Computed values

According to HSE06-D3(BJ)//r2SCAN+rVV10, the reaction Al* + 3 F* + 2 SiH4(g) → Al vacancy + AlH2F(g) + 2 SiH3F(g) at a top Al atom (originally bonded to 3 F and 3 O) on fluorinated (0001)-oriented alpha-phase Al2O3, fluorine areal density 10.2×10¹⁴ cm⁻² (in a rebuilt form of the surface, 1.37 nm² cell) (remark: r2SCAN+rVV10 missed its lab check on which materials etch; the starting site has a lower form; the surface has many rebuilt forms, and lower ones may exist) has an overall reaction energy per atom removed of 5.65 eV.
At the r2SCAN+rVV10 level, the reaction Hf* + 4 F* + SiCl4(g) → Hf vacancy + HfF3Cl(g) + SiFCl3(g) at a top Hf atom (originally bonded to 6 F) on HfF4(100) (1.52 nm² cell) (remark: this method missed its lab check on which materials etch) shows an overall reaction energy per atom removed of 3.28 eV.
According to ωB97M-V//r2SCAN+rVV10, the reaction Mg* + 2 F* + 2 Hacac(g) → Mg vacancy + Mg(acac)2(g) + 2 HF(g) at a top Mg atom (originally bonded to 5 F) on MgF2(110) (1.58 nm² cell) (remark: r2SCAN+rVV10 missed its lab check on which materials etch) has an overall reaction energy per atom removed of 4.32 eV.
According to r2SCAN+rVV10, the reaction Al* + 3 F* + 2 HBr(g) → Al vacancy + AlFBr2(g) + 2 HF(g) at a top Al atom (originally bonded to 5 F) on amorphous AlF3 (1.39 nm² cell) (remark: this method missed its lab check on which materials etch; one site of one small amorphous model) has an overall reaction energy per atom removed of 4.83 eV.
According to rev-vdW-DF2//r2SCAN+rVV10, the reaction Zr* + 4 F* + 3 Hacac(g) → Zr vacancy + ZrF(acac)3(g) + 3 HF(g) at a top Zr atom (originally bonded to already come out onto the surface, 6.4 Å from its site, and has 6 F) on fluorinated (-111)-oriented slab of monoclinic ZrO2 with 18.0 × 10¹⁴ fluorine atoms per cm² (in a rebuilt form of the surface, 1.33 nm² cell) (remark: r2SCAN+rVV10 missed its lab check on which materials etch; the surface has many rebuilt forms, and lower ones may exist; the surface is metastable, as it has a lower form) has an overall reaction energy per atom removed of 2.11 eV.
According to RPBE//r2SCAN+rVV10, the reaction Co* + 2 Cl* + Hhfac(g) → Co vacancy + CoCl(hfac)(g) + HCl(g) at a top Co atom (originally bonded to 5 Cl) on CoCl2(10-14) (1.49 nm² cell) (remark: r2SCAN+rVV10 missed its lab check on which materials etch) has an overall reaction energy per atom removed of 0.75 eV.
At the ωB97M-V//r2SCAN+rVV10 level, the reaction Ni* + 2 Cl* + 2 CH3SH(g) → Ni vacancy + Ni(SCH3)2(g) + 2 HCl(g) at a top Ni atom (originally bonded to 5 Cl) on NiCl2(10-14) (1.44 nm² cell) (remark: r2SCAN+rVV10 missed its lab check on which materials etch; another spin state is close in energy) shows an overall reaction energy per atom removed of 4.45 eV.
According to RPBE//r2SCAN+rVV10, the reaction Al* + 3 F* + Si(CH3)3(OCH3)(g) → Al vacancy + AlF2(OCH3)(g) + SiF(CH3)3(g) at a top Al atom (originally bonded to 4 F and 2 O) on amorphous AlOF (in a rebuilt form of the surface, 1.39 nm² cell) (remark: r2SCAN+rVV10 missed its lab check on which materials etch; one site of one small amorphous model) has an overall reaction energy per atom removed of 2.94 eV.
According to RPBE//r2SCAN+rVV10, the reaction In* + 3 F* + 2 HCl(g) → In vacancy + InFCl2(g) + 2 HF(g) at a top In atom (originally bonded to 6 F) on InF3(01-12) (1.17 nm² cell) (remark: r2SCAN+rVV10 missed its lab check on which materials etch) has an overall reaction energy per atom removed of 2.18 eV.
At the rev-vdW-DF2//r2SCAN+rVV10 level, the reaction Zr* + 4 F* + 2 NH3(g) → Zr vacancy + ZrF4(NH3)2(g) at a top Zr atom (originally bonded to 6 F) on β-ZrF4(100) slab (1.54 nm² cell) (remark: not checked against measurements) shows an overall reaction energy per atom removed of 0.89 eV.
According to HSE06-D3(BJ)//r2SCAN+rVV10, the reaction Mg* + 2 Cl* + 2 HCOOH(g) → Mg vacancy + Mg(HCOO)2(g) + 2 HCl(g) at a top Mg atom (originally bonded to 5 Cl) on MgCl2(10-14) (1.56 nm² cell) (remark: r2SCAN+rVV10 missed its lab check on which materials etch) has an overall reaction energy per atom removed of 3.11 eV.
According to RPBE//r2SCAN+rVV10, the reaction Hf* + 4 F* + 3 HBr(g) → Hf vacancy + HfFBr3(g) + 3 HF(g) at a top Hf atom (originally bonded to 6 F) on amorphous HfOF2 (1.39 nm² cell) (remark: r2SCAN+rVV10 missed its lab check on which materials etch; one site of one small amorphous model) has an overall reaction energy per atom removed of 1.45 eV.
According to HSE06-D3(BJ)//r2SCAN+rVV10, the reaction Sn* + 4 F* + 4 SiCl4(g) → Sn vacancy + SnCl4(g) + 4 SiFCl3(g) at a top Sn atom (originally bonded to 5 O and 1 F) on rutile-structured SnO2(110) after surface fluorination to 9.3 F/nm² (1.29 nm² cell) (remark: r2SCAN+rVV10 missed its lab check on which materials etch; sensitive to the slab's thickness; the last uptake includes an O atom's return to its site) has an overall reaction energy per atom removed of 2.16 eV.
According to r2SCAN+rVV10, the reaction Hf* + 4 F* + CO(g) → Hf vacancy + HfF4(CO)(g) at a top Hf atom (originally bonded to 5 F and 1 O) on amorphous HfO2 with 6.7×10¹⁴ F atoms/cm² (1.19 nm² cell) (remark: not checked against measurements; one patch of a glass that a learned potential made; the surface is metastable, as it has a lower form) has an overall reaction energy per atom removed of 3.95 eV.
According to RPBE//r2SCAN+rVV10, the reaction Ga* + 3 F* + 2 NH3(g) → Ga vacancy + GaF3(NH3)2(g) at a top Ga atom (originally bonded to 5 F) on GaF3(01-12) surface at its five-coordinated site (2.01 nm² cell) (remark: not checked against measurements) has an overall reaction energy per atom removed of 0.36 eV.
At the rev-vdW-DF2//r2SCAN+rVV10 level, the etch reaction CaF2(s) + NH3(g) → CaF2(NH3)(g) of CaF2 (bulk) (Fm-3m) (remark: only r2SCAN+rVV10 has a lab check's verdict) shows an overall reaction energy per atom removed of 3.23 eV.